First-principles data

crystal  system  theory  remark  result
5-layer stack of WS2 in AbA BcB CbC AcA CbC stacking  registry given bottom first, anions in caps  rev-vdW-DF2  not checked against measurements  ΔV (electrostatic potential averaged over atomic sites, layer 2 − layer 1, counted from the bottom) -52.4 mV; ΔV (electrostatic potential averaged over atomic sites, layer 3 − layer 2, counted from the bottom) 0.1 mV; ΔV (electrostatic potential averaged over atomic sites, layer 4 − layer 3, counted from the bottom) 60.8 mV; ΔV (electrostatic potential averaged over atomic sites, layer 5 − layer 4, counted from the bottom) -68.5 mV
4-layer stack of H-MoTe2 in AbA BcB CbC BcB stacking  registry given bottom first, anions in caps  optB86b-vdW  not checked against measurements  ΔV (electrostatic potential averaged over atomic sites, layer 2 − layer 1, counted from the bottom) -44.4 mV; ΔV (electrostatic potential averaged over atomic sites, layer 3 − layer 2, counted from the bottom) -1.8 mV; ΔV (electrostatic potential averaged over atomic sites, layer 4 − layer 3, counted from the bottom) -9.1 mV
a 5-layer stack of GaSe in AbbA BccB AbbA BccB AbbA stacking  sites lettered from the bottom, anions in capitals  HSE06 on r2SCAN+rVV10 geometries  not checked against measurements  ΔV (electrostatic potential averaged over atomic sites, layer 2 − layer 1, counted from the bottom) -7.4 mV; ΔV (electrostatic potential averaged over atomic sites, layer 3 − layer 2, counted from the bottom) 17.0 mV; ΔV (electrostatic potential averaged over atomic sites, layer 4 − layer 3, counted from the bottom) -17.0 mV; ΔV (electrostatic potential averaged over atomic sites, layer 5 − layer 4, counted from the bottom) 7.4 mV
4-layer stack of InSe in AbbA CaaC AccA CaaC stacking  registry given bottom first, anions in caps  rev-vdW-DF2 with spin-orbit coupling  not checked against measurements  ΔV (electrostatic potential averaged over atomic sites, layer 2 − layer 1, counted from the bottom) 28.0 mV; ΔV (electrostatic potential averaged over atomic sites, layer 3 − layer 2, counted from the bottom) -3.9 mV; ΔV (electrostatic potential averaged over atomic sites, layer 4 − layer 3, counted from the bottom) -20.4 mV
3-layer stack of MoSi2N4 in AbBcBbA BaAcAaB AbBcBbA stacking  registry given bottom first, anions in caps  rev-vdW-DF2 with spin-orbit coupling  not checked against measurements  ΔV (electrostatic potential averaged over atomic sites, layer 2 − layer 1, counted from the bottom) 5.3 mV; ΔV (electrostatic potential averaged over atomic sites, layer 3 − layer 2, counted from the bottom) -5.3 mV
5-layer stack of BN in Ab Ca Ac Ca Ab stacking  registry given bottom first, anions in caps  rev-vdW-DF2  not checked against measurements  ΔV (electrostatic potential averaged over atomic sites, layer 2 − layer 1, counted from the bottom) -105.0 mV; ΔV (electrostatic potential averaged over atomic sites, layer 3 − layer 2, counted from the bottom) -0.6 mV; ΔV (electrostatic potential averaged over atomic sites, layer 4 − layer 3, counted from the bottom) 0.6 mV; ΔV (electrostatic potential averaged over atomic sites, layer 5 − layer 4, counted from the bottom) 105.0 mV
MoS2 (4 layers, stacking order AbA CaC BcB CbC)  registry given bottom first, anions in caps  rev-vdW-DF2  not checked against measurements  ΔV (electrostatic potential averaged over atomic sites, layer 2 − layer 1, counted from the bottom) 71.3 mV; ΔV (electrostatic potential averaged over atomic sites, layer 3 − layer 2, counted from the bottom) 61.7 mV; ΔV (electrostatic potential averaged over atomic sites, layer 4 − layer 3, counted from the bottom) -9.0 mV
5-layer stack of WSe2 in AbA BcB CbC BcB CbC stacking  registry given bottom first, anions in caps  rev-vdW-DF2 with spin-orbit coupling  not checked against measurements  ΔV (electrostatic potential averaged over atomic sites, layer 2 − layer 1, counted from the bottom) -41.7 mV; ΔV (electrostatic potential averaged over atomic sites, layer 3 − layer 2, counted from the bottom) -1.3 mV; ΔV (electrostatic potential averaged over atomic sites, layer 4 − layer 3, counted from the bottom) -0.1 mV; ΔV (electrostatic potential averaged over atomic sites, layer 5 − layer 4, counted from the bottom) -9.3 mV
stack of α-In2Se3-type In2S3 (fourfold side down), α-In2Se3-type In2S3 (fourfold side up) and α-In2Se3-type In2S3 (fourfold side down) (bottom to top) in AbBcA BcAaB AbBcA stacking  registry given bottom first, anions in caps  LDA  not checked against measurements  ΔV (electrostatic potential averaged over atomic sites, layer 2 − layer 1, counted from the bottom) 5.0 mV; ΔV (electrostatic potential averaged over atomic sites, layer 3 − layer 2, counted from the bottom) -22.2 mV
stack of α-In2Se3 (fourfold side down), α-In2Se3 (fourfold side up) and α-In2Se3 (fourfold side down) (bottom to top) in AbBcA CaBbC AbBcA stacking  registry given bottom first, anions in caps  r2SCAN+rVV10  not checked against measurements  ΔV (electrostatic potential averaged over atomic sites, layer 2 − layer 1, counted from the bottom) 6.1 mV; net electron transfer from layer 1 to the overlying layer 2 0.00 ×10¹² cm⁻²; ΔV (electrostatic potential averaged over atomic sites, layer 3 − layer 2, counted from the bottom) -12.2 mV; net electron transfer from layer 2 to the overlying layer 3 0.05 ×10¹² cm⁻²
AbA/CaC/AbA-stacked 3-layer MoSe2  registry given bottom first, anions in caps  r2SCAN+rVV10  not checked against measurements  ΔV (electrostatic potential averaged over atomic sites, layer 2 − layer 1, counted from the bottom) 54.2 mV; net electron transfer from layer 1 to the overlying layer 2 -1.60 ×10¹² cm⁻²; ΔV (electrostatic potential averaged over atomic sites, layer 3 − layer 2, counted from the bottom) -54.2 mV; net electron transfer from layer 2 to the overlying layer 3 1.60 ×10¹² cm⁻²
stack of α-In2Se3-type Ga2Se3 (fourfold side down), α-In2Se3-type Ga2Se3 (fourfold side up) and α-In2Se3-type Ga2Se3 (fourfold side down) (bottom to top) in AbBcA BcAaB AbBcA stacking  registry given bottom first, anions in caps  LDA  not checked against measurements  ΔV (electrostatic potential averaged over atomic sites, layer 2 − layer 1, counted from the bottom) 1.8 mV; ΔV (electrostatic potential averaged over atomic sites, layer 3 − layer 2, counted from the bottom) -16.6 mV
a 3-layer stack of WSi2N4 in AbBcBbA BcCaCcB CaAbAaC stacking  sites lettered from the bottom, anions in capitals  rev-vdW-DF2 with spin-orbit coupling  not checked against measurements  ΔV (electrostatic potential averaged over atomic sites, layer 2 − layer 1, counted from the bottom) 140.5 mV; ΔV (electrostatic potential averaged over atomic sites, layer 3 − layer 2, counted from the bottom) 135.6 mV